Simulation summary

Ba3MnN3 in P63/m by r2SCAN → log moment slope with log volume 0.00, hydrostatic bulk modulus 36.4 GPa